Ru3Ti3GeSi2 [P-62m] was studied in DFT-PBEsol, where its lowest optical phonon at the zone centre (negative if imaginary) equals 70.61 cm⁻¹.
Ga2AuPd [P4/mmm] was studied in hybrid DFT (HSE06), where its lowest optical phonon at the zone centre (negative if imaginary) equals 42.86 cm⁻¹.
triclinic tetrathiafulvalene (C6H4S4) (at 1.5 gigapascals) was studied in r²SCAN+D3(BJ), where its lowest optical phonon at the zone centre (negative if imaginary) equals 31.43 cm⁻¹.
Within DFT-PBEsol, Al3Zn3Hf2 [Pmmm] is found to have a lowest optical phonon at the zone centre (negative if imaginary) of 107.3 cm⁻¹.
Within r²SCAN+D3(BJ), C4H6N4O4 [R-3] is found to have a lowest optical phonon at the zone centre (negative if imaginary) of 45.10 cm⁻¹.
Ag9Cu [C2/m] was studied in EAM (force field), where its lowest optical phonon at the zone centre (negative if imaginary) equals 63.70 cm⁻¹.
Within HSE03, WY2 [I4/mmm] is found to have a lowest optical phonon at the zone centre (negative if imaginary) of 99.64 cm⁻¹.
YAgAl [P-62m] was studied in PET-OMat-S (machine-learned potential), where its lowest optical phonon at the zone centre (negative if imaginary) equals 87.64 cm⁻¹.
C20H10I8O4 [P-1] was studied in SevenNet-l3i5+D3(BJ) (machine-learned potential), where its lowest optical phonon at the zone centre (negative if imaginary) equals 15.47 cm⁻¹.
Within DFT-PBEsol, Be2Ge2P3As [C2] is found to have a lowest optical phonon at the zone centre (negative if imaginary) of 119.7 cm⁻¹.
Within SevenNet-l3i5 (machine-learned potential), FeMn3Sc2 [P63/mmc] is found to have a lowest optical phonon at the zone centre (negative if imaginary) of -50.58 cm⁻¹.
Rh2Zn3Pt3 [C222] was studied in PET-OMAD-S (machine-learned potential), where its lowest optical phonon at the zone centre (negative if imaginary) equals 69.67 cm⁻¹.